Calculations on the reaction Ni(CH2CHCH2)(Cp)* → Ni(Cp)* + CH2CHCH2* on Si-terminated NiSi2(111) precovered with 2.6 N(CH3)2 per nm² (periodic surface cell of 1.15 square nanometres) with RPBE//rev-vdW-DF2 (remark: the reactant is unbound in this method, so this means little) yield an intrinsic activation energy of the surface step, from the adsorbed reactant of 0.31 eV.